First-principles data

## Y4O2IBr3 (Cm)
vdW-DF-cx results
remark: doubtful: it includes the strain energy of another functional's geometry
energy of mixing from Y2OBr2 and Y2OI2 in the C2/m structure: 3.615 meV/atom